Calculated properties

At the LDA level, hexagonal Cu1 In1 (P6₃/mmc) shows a formation energy from the elements of 0.02 eV/atom.

At the PBEsol level, tetragonal Lu1 Nb1 O8 Si2 (I4̄) shows a formation energy from the elements of -2.94 eV/atom.

At the r²SCAN+rVV10 level, AgPt3 (Pmmm) shows a formation energy from the elements of 0.02 eV/atom.

According to WC, monoclinic Cl3 P1 Zn3 (Pm) has a formation energy from the elements of -0.80 eV/atom.